Calculated properties

Q: What does r²SCAN give for an In atom (bonded to 5 O; 3.94 Å from the defect) at interstitial H (charge -1; as H on metal; nearest metals Ga at 1.6 Å, Zn at 2.1 Å, Ga at 3.2 Å, Zn at 3.4 Å and In at 3.7 Å) in low-density a-InGaZnO₄ (ρ = 4.75 g/cm³) (remark: such values missed their lab check, which had only other elements; a learned potential made the glass; usually not the lowest form at this charge)?
A: The ¹¹⁵In nuclear quadrupole coupling constant (C_Q) is 185 MHz and the electric field gradient asymmetry parameter is 0.47.